Calculated properties

N on O's site next to interstitial Zn in wurtzite ZnO (space group P63mc) (charge +2, spin 1/2, about C1 symmetry, nucleus: Zn with 4 O at 1.92 to 2.26 Å, 1 N at 2.11 Å and 5 Zn at 2.48 to 2.65 Å, part of the defect, 2.11 Å from the atom with the most spin) was studied in DFT-HSE06 (remark: the sign means little, as η is near 1), where its quadrupole coupling eQVzz/h of ⁶⁷Zn equals 16.4 MHz and its field-gradient asymmetry η equals 0.92.
The Al–vacancy complex (Al$_{Ga}$–V$_{Ga}$) in ZnGaInO$_{4}$ (space group P2/m, no. 10) (Ga and Zn ordered in rows, charge -2, spin 1/2, about Cs symmetry, nucleus: Zn with 5 O at 1.99 to 2.08 Å, 2.08 Å from the atom with the most spin, mean of 2 alike) was studied in PBEsol on HSE06 geometries (remark: the sign means little, as η is near 1), where its quadrupole coupling eQVzz/h of ⁶⁷Zn equals -17.6 MHz.